| compound | system | theory | remark | isotropic hyperfine coupling constant A_iso of the 33S nucleus with the most spin density, charge state +4 [MHz] |
|---|---|---|---|---|
| Si DB (N_3 back-bonds) with added S near the SiO2/Si3N4 interface | a-Si3N4 side of interface 1, d = 6.8 Å | HSE06 hybrid DFT | one site in one model; the passivant doesn't stay bonded at the defect; the defect moves or rebonds away from this site; its rebonding leaves an atom further out short of a bond; this method missed its lab check | 63.8 |